Calculated properties

Formula & Space group & Case & Theory & Remark & Result \\
\hline
1T-VSe2 & P-3m1 & Bi substituting for Se, 1 in 18 & rVV10 & - & substitutional energy 1.14 eV \\
RhWNb14 & No. 65 & - & LDA & - & density of electronic states g(E) within roughly 0.4 eV on either side of the Fermi level 1.076 states/eV per atom \\
Al7InP4As4 & No. 6 & neutral P vacancy (site 4 of 4), 32-atom cell & r2SCAN & doubtful & total magnetic moment per cell 0.333 μB; maximum spin magnetic moment on a single atom 0.043 μB \\
NiIr2 & No. 62 & neutral Ir vacancy (site 2 of 2), 24-atom cell, Ir-rich & r²SCAN+SOC & doubtful: it includes the strain energy of another functional's geometry & formation energy 1.48 eV \\
Ga2Cu2Y & No. 139 & neutral Y vacancy, 25-atom cell & r²SCAN+SOC & - & density of electronic states g(E) within roughly 0.4 eV on either side of the Fermi level 0.459 states/eV per atom \\
diantimony triselenide & No. 12 & - & r²SCAN+D3(BJ) & - & G_VRH 22.00 GPa; Hill-averaged Young's modulus 54.65 GPa; Poisson's ratio (Voigt–Reuss–Hill average) 0.242 \\
Zn2CoLa6 & No. 189 & neutral Co self-interstitial, 27-atom cell & r2SCAN & - & density of electronic states g(E) within roughly 0.4 eV on either side of the Fermi level 1.043 states/eV per atom \\
WScN3 & No. 11 & (001)-oriented surface, 7.5 Å film & LDA & - & theoretical Eg 1.98 eV \\
VNbO5 & No. 11 & - & DD-r²SCANH & - & theoretical Eg 3.80 eV \\
Nb2CN & P-6m2 & - & r2SCAN & - & atomic volume 10.9 Å³/atom \\
Ga3In5P8 & No. 1 & Pb at the In position (site 1 of 5), 1 in 10 & r²SCAN+rVV10 & - & theoretical largest energy gap near the Fermi level 0.813 eV; theoretical energy separation between the highest filled and lowest empty states 0.000 eV \\
CaLaSe2 & P4/mmm & - & HSE06 & - & density of electronic states g(E) within roughly 0.4 eV on either side of the Fermi level 0.283 states/eV per atom \\
RhSbSe4 & No. 12 & two-dimensional structure, 1 layer & N12 & doubtful: it includes the strain energy of another functional's geometry & ΔHf -0.34 eV atom⁻¹ \\
GaPt2CaSi & No. 67 & Fe at the Pt position (5-fold site), 1 in 12 & r²SCAN+rVV10 & doubtful: it includes the strain energy of another functional's geometry & substitutional energy 2.62 eV \\
Ni12Zr & No. 139 & - & HISS & - & density of electronic states g(E) within roughly 0.4 eV on either side of the Fermi level 0.255 states/eV per atom; degree of spin polarisation around EF 3.47 %; maximum spin magnetic moment on a single atom 0.914 μB \\
AuAg2Pd5 & No. 65 & - & PET-MAD-S 1.6 (machine-learned potential) & - & ΔHf -0.04 eV atom⁻¹ \\
Sn4Ir3RhCa2 & No. 115 & - & AM05 & - & density of electronic states g(E) within roughly 0.4 eV on either side of the Fermi level 0.500 states/eV per atom \\
Al4CuPdCa2 & No. 38 & neutral Ca vacancy (next to 10 Al and 3 Pd), 32-atom cell, from the pure elements & HSE06 & doubtful: it includes the strain energy of another functional's geometry & formation energy 2.64 eV \\
GeSi2 & No. 164 & P at the Ge position (next to 4 Ge), 1 in 16 & GFN1-xTB (tight binding) & - & theoretical energy separation between the highest filled and lowest empty states 0.000 eV \\
TiZrSi4 & No. 51 & (100)-oriented surface, 7.2 Å film & r²SCAN+D3(BJ) & - & theoretical Eg 0.00 eV \\
trimanganese dinitride & - & (101)-oriented film, about 11 Å thick & PBEsol & not the ground state; doubtful & lattice parameter a 2.793 Å; lattice parameter b 12.18 Å; ⟨dNN⟩ 1.864 Å; out-of-plane distance between the outermost atoms 9.237 Å \\
Ni2PtW & No. 119 & neutral W on the Ni site (site 2 of 2), 36-atom cell, from the pure elements & PET-OMat-S (machine-learned potential) & - & formation energy 1.02 eV \\
Pt3Se4Te2 & - & two-dimensional structure & HISS & doubtful & IP 5.56 eV \\
Fe2La3B2N3 & No. 139 & (100)-oriented surface, 3.6 Å film & PBEsol+SOC & - & density of electronic states g(E) within roughly 0.2 eV on either side of the Fermi level 0.665 states/eV per atom; maximum spin magnetic moment on a single atom 2.414 μB; maximum magnitude of the site-projected orbital moment 0.056 μB \\